DFT results

Q: What does AM05 give for the point defect V_Ni^× in Co2NiSi5Ti (space group P3m1) (36-atom supercell)?
A: The electronic density of states near the Fermi level (within about 0.4 eV) is 0.403 states/eV per atom.

Q: What does vdW-DF2 give for VZn3Pt5 (space group Imm2)?
A: The electronic density of states near the Fermi level (within about 0.4 eV) is 0.671 states/eV per atom.

Task: estimate the HSE06 result for the (100) surface of Ga4NPAs2 (space group I-42m) (10.6 Å film).
Answer: theoretical lowest direct bandgap 0.853 eV

Task: estimate the PBEsol result for CoPtW2 (space group I4/mmm) (remark: without LO-TO splitting).
Answer: ω_max(Γ) 232 1/cm

Q: What does MACE-MPA-0 (machine-learned potential) give for AsCuOTh(100) surface (space group P4/nmm) (7.9-Å-thick slab)?
A: The surface energy γ is 1.13 J/m^2.

Q: What does HSE06 give for S5TeZn6 (space group C2)?
A: The lattice constant a is 12.39 Å, the b-axis lattice constant is 5.542 Å, the cell parameter along the c axis is 7.846 Å, the mass density is 4.419 g/cm^3, the average distance from each atom to its closest neighbor is 2.374 Å and the β angle of the conventional unit cell is 108.4 degrees.

Q: What does PBEsol give for TbZn3(001) surface (space group Pnma) (4.9-Å-thick slab)?
A: The surface energy γ is 1.25 J/m^2.

Task: estimate the HISS result for Fe3LaTa2(110) surface (space group P4/mmm) (6.4-Å-thick slab).
Answer: magnetic moment per atom 0.85 Bohr magnetons per atom

Q: What does HISS give for a vanadium atom occupying a sulfur lattice site in tavorite FFeLiO4S (space group P-1) (substitution level 1/4)?
A: The theoretical HOMO-LUMO gap is 1.096 eV, the total spin magnetic moment of the cell is 1 μ_B and the maximum site-projected spin moment is 4.266 μ_B.

Q: What does PBEsol give for the point defect Sb_Sn (site 1 of 2) in La8PSn5 (space group I-4) (substitution level 1/10)?
A: The electronic density of states near the Fermi level (within about 0.4 eV) is 0.750 states/eV per atom.

Q: What does r2SCAN give for Y4ScAu5 (space group P4/mmm)?
A: The ΔHf is -0.92 eV atom⁻¹.

Q: What does HISS+SOC give for a (110)-cut slab of InNiPdY (thickness of about 9 Å, with substitution of the outermost In by Pb)?
A: The theoretical band-gap energy is 0.00 eV.

Task: estimate the r2SCAN result for the (110) surface of ScAgZnAl (space group F-43m) (9.1 Å film).
Answer: workfunction 4.23 eV

Q: What does PBEsol give for the point defect Sb_Al^× (next to 4 As) in Al6As5Sb (space group C222) (24-atom cell, chemical potentials of the pure elements)?
A: The E_form is 2.38 eV.

Q: What does r2SCAN+D3(BJ) give for Zn substituting for In in Ba2InReO6 (space group Fm-3m) (1 in 4)?
A: The electronic density of states near the Fermi level (within about 0.4 eV) is 0.313 states/eV per atom, the spin polarisation near the Fermi level is 99.76 %, the total spin magnetic moment of the cell is 7 μ_B and the maximum site-projected spin moment is 0.967 μ_B.

Q: What does PBEsol+DMFT give for the point defect V_Cr^× in Cr2FeNRh (space group P4/mmm) (30-atom supercell)?
A: The maximum PM-phase persistent d-shell moment is 0.853 μ_B and the largest instantaneous d-electron local moment is 2.237 μ_B.